DFT results

## α-cristobalite SiO2(101) slab bearing 4.9 single silanols (≡Si-OH) per square nanometer of surface, band of the O-H stretch of OH bonded to Hf (one mode per cell) at the reacting site after the step O-Hf(OMe)3* + H2O → O-Hf(OH)(OMe)2* + MeOH (earlier: Hf(OMe)4 monomer binds at O-H and loses OMe as MeOH), cell area 1.6 nm²
r2SCAN+rVV10 results
remark: such values missed their lab check in r2SCAN+rVV10; the product may have lower forms
harmonic wavenumber: 3814 cm-1
anharmonic wavenumber (Morse estimate): 3630 cm-1
harmonic wavenumber with D in place of H: 2776 cm-1